crystal & system & theory & remark & stable charge state at the a-HfO₂ VBM [e] & stable charge state with the Fermi level at the conduction band minimum of a-HfO₂ [e] \\
\hline
interstitial O near the a-HfO₂/a-SiO₂ interface & 2.1 Å into the amorphous HfO2 from interface 2, bonded to 1 Hf + 1 Si at charge 0, bonded to 2 Hf + 1 Si at charge -2 & HISS & one site in one model; shallow levels aren't counted; the defect moves or rebonds away from this site; its depth differs with its charge & 0.00 & -2 \\